Sn3NiBa (I4mm) (r2SCAN-relaxed structure) was studied in r²SCAN + SOC + Boltzmann transport with a constant mean free path (remark: the same calculation in r2SCAN missed its lab check), where its weak-field ordinary Hall coefficient at 295 K with the magnetic field along the a axis equals 0.814 ×10⁻¹⁰ m³/C, its ordinary Hall coefficient R_0 in the low-field limit (T = 295 K, H ∥ c, negative for electrons) equals 2.33 ×10⁻¹⁰ m³/C and its ordinary ⟨R_H⟩ (295 K, B → 0, orientation average) equals 1.32 ×10⁻¹⁰ m³/C. Pd4La3 (R-3) (r2SCAN-relaxed structure) was studied in HSE06 + Boltzmann transport with a constant mean free path (remark: the same calculation in r2SCAN missed its lab check; the mean Hall coefficient's sign depends on the scattering that is assumed; so anisotropic that a polycrystal's value can lie far from the mean), where its weak-field ordinary Hall coefficient at 295 K with the magnetic field along the a axis equals -2.15 ×10⁻¹⁰ m³/C, its ordinary Hall coefficient R_0 in the low-field limit (T = 295 K, H ∥ c, negative for electrons) equals 1.38 ×10⁻¹⁰ m³/C and its ordinary ⟨R_H⟩ (295 K, B → 0, orientation average) equals -0.969 ×10⁻¹⁰ m³/C. RuLaSi (P4/nmm) (r2SCAN-relaxed structure) was studied in r²SCAN + SOC + Boltzmann transport with a constant mean free path (remark: the same calculation in r2SCAN missed its lab check; a component's sign depends on the scattering that is assumed), where its weak-field ordinary Hall coefficient at 295 K with the magnetic field along the a axis equals 0.335 ×10⁻¹⁰ m³/C, its ordinary Hall coefficient R_0 in the low-field limit (T = 295 K, H ∥ c, negative for electrons) equals 2.52 ×10⁻¹⁰ m³/C and its ordinary ⟨R_H⟩ (295 K, B → 0, orientation average) equals 1.06 ×10⁻¹⁰ m³/C. PbLi3 (Fm-3m) (r2SCAN-relaxed structure) was studied in HSE06 + Boltzmann transport with a constant mean free path (remark: the same calculation in r2SCAN missed its lab check), where its normal Hall coefficient at 295 K (low field, negative for n-type conduction) equals 2.46 ×10⁻¹⁰ m³/C. Within r²SCAN + SOC + Boltzmann transport with a constant relaxation time, GaHf2Sb3 (P-4m2) (r2SCAN-relaxed structure) (remark: the same calculation in r2SCAN missed its lab check on Hall coefficients for a constant mean free path; the mean Hall coefficient's sign depends on the scattering that is assumed; so anisotropic that a polycrystal's value can lie far from the mean) is found to have a weak-field ordinary Hall coefficient at 295 K with the magnetic field along the a axis of -3.33 ×10⁻¹⁰ m³/C, an ordinary Hall coefficient R_0 in the low-field limit (T = 295 K, H ∥ c, negative for electrons) of -1.30 ×10⁻¹⁰ m³/C and an ordinary ⟨R_H⟩ (295 K, B → 0, orientation average) of -2.65 ×10⁻¹⁰ m³/C. Within PBEsol + Boltzmann transport with electron-phonon scattering, L21 InCu2Lu (remark: the same calculation in r2SCAN missed its lab check on Hall coefficients for a constant mean free path; may not be converged; the functionals disagree on the Hall coefficient's sign) is found to have a normal Hall coefficient at 295 K (low field, negative for n-type conduction) of 0.228 ×10⁻¹⁰ m³/C and a Hall mobility limited by electron-phonon scattering at T = 295 K of 1.6 cm²/(V s). Within PBEsol + Boltzmann transport with a constant mean free path, NiAs2 (Pbca) (r2SCAN structure, axes a < b < c) (remark: the same calculation in r2SCAN missed its lab check; a component's sign depends on the scattering that is assumed) is found to have a weak-field ordinary Hall coefficient at 295 K with the magnetic field along the a axis of -7.28 ×10⁻¹⁰ m³/C, a 295 K ordinary Hall coeff. (low field, B along b, − for electrons, + for holes) of 0.101 ×10⁻¹⁰ m³/C, an ordinary Hall coefficient R_0 in the low-field limit (T = 295 K, H ∥ c, negative for electrons) of -8.86 ×10⁻¹⁰ m³/C and an ordinary ⟨R_H⟩ (295 K, B → 0, orientation average) of -5.35 ×10⁻¹⁰ m³/C. SrPdGe3 (I4mm) (r2SCAN structure) was studied in PBEsol + Boltzmann transport with a constant mean free path (remark: the same calculation in r2SCAN missed its lab check; a component's sign depends on the scattering that is assumed), where its weak-field ordinary Hall coefficient at 295 K with the magnetic field along the a axis equals -1.06 ×10⁻¹⁰ m³/C, its ordinary Hall coefficient R_0 in the low-field limit (T = 295 K, H ∥ c, negative for electrons) equals 2.81 ×10⁻¹⁰ m³/C and its ordinary ⟨R_H⟩ (295 K, B → 0, orientation average) equals 0.228 ×10⁻¹⁰ m³/C.